Calculated properties

| Crystal | Case | Functional | Remark | Result |
|---|---|---|---|---|
| In-Ga-Zn oxide (amorphous, 2:1:3 metal atomic ratio) | In atom (with a share of the trapped electrons; neighbours O at 2.19, 2.31, 2.38 and 2.46 Å; nearest metal Zn at 3.14 Å; 3.68 Å from the defect) at interstitial H (charge -1; as a hydroxyl; nearest metals In at 2.5 Å, Zn at 2.7 Å, In at 2.8 Å, In at 2.8 Å and In at 3.1 Å) | LAK on r2SCAN geometries | such values missed their lab check, which had only other elements; a learned potential made the glass; it may ionize in a larger cell; metals trap two of the electrons, and in HSE06 such forms are almost never as stable as charge +1; includes a lasting rearrangement of the glass | QCC C_Q for In-115 -172 MHz; EFG tensor asymmetry 0.76 |
| non-crystalline SiO$_2$ with 4.1 surface OH groups per square nanometer | reaction O-H* + Hf(OiPr)4 → O-Hf(OiPr)3* + iPrOH (Hf(OiPr)4 = tetraisopropoxohafnium), cell footprint 1.45 nm² | r2SCAN+rVV10 | this method missed its lab check on barriers; a lower path may exist; one patch of a glass that a learned potential made; the slab has a lower form | energy barrier with respect to the adsorbed state 0.36 eV; energy of the transition state with respect to the separated reactants -1.32 eV |